Computed values

AcReH9 in P63/mmc; DFT-r2SCAN; reflectance (λ = 450 nm) 14 %; reflectance (λ = 550 nm) 25 %; reflectance (λ = 633 nm) 19 %; reflectance (λ = 650 nm) 19 %